Simulation summary

Calculations on monoclinic CdGeO4SnZn (No. 6) ([010]–[001] shear strain: +3%) with DFT-r2SCAN yield an average nearest-neighbor distance of 2.000 Å, a shortest Ge nearest-neighbour distance of 1.934 Å and a maximum first-shell Ge–neighbour separation r_max of 2.570 Å.
Calculations on monoclinic Al2InN3 (No. 9) (lattice fixed to that of GaAl2N3) with DFT-r2SCAN yield an average nearest-neighbor distance of 1.864 Å and a mean distance between the indium site and the 4 closest atoms of 2.079 Å.
With DFT-r2SCAN, we obtain for tetragonal AlGaN2 (No. 129) ([110]–[001] shear strain: +4.5%) an average nearest-neighbor distance of 2.024 Å, a shortest Al nearest-neighbour distance of 1.993 Å and a maximum first-shell Al–neighbour separation r_max of 2.070 Å.
Calculations on rhombohedral H2PtSr (No. 166) (lattice fixed to that of BaPtH2) with DFT-HSE06 yield an average nearest-neighbor distance of 1.922 Å and a mean distance between the strontium site and the 6 closest atoms of 2.732 Å.
With DFT-r2SCAN, we obtain for tetragonal GeSi2Zr (No. 139) (lattice fixed to that of ZrGa2Ge) an average nearest-neighbor distance of 2.734 Å and a mean distance between the silicon site and the 12 closest atoms of 2.924 Å.
Calculations on trigonal HgPb2SSe2 (No. 156) (lattice fixed to that of Cd2HgSSe2) with DFT-r2SCAN (remark: doubtful: a control may not isolate what it is meant to, or may not be quite as described) yield an average nearest-neighbor distance of 2.706 Å and a mean distance between the lead site and the 4 closest atoms of 2.816 Å.
Calculations on NbV3Ni2 (Fmm2) (on the lattice of Ta3NbNi2) with DFT-r2SCAN yield an average nearest-neighbor distance of 2.558 Å and a mean distance between the vanadium site and the 15 closest atoms of 2.983 Å.
With DFT-r2SCAN, we obtain for tetragonal CdPt2Sc (No. 119) (lattice fixed to that of ScPt2In) an average nearest-neighbor distance of 2.824 Å and a mean distance between the cadmium site and the 12 closest atoms of 2.911 Å.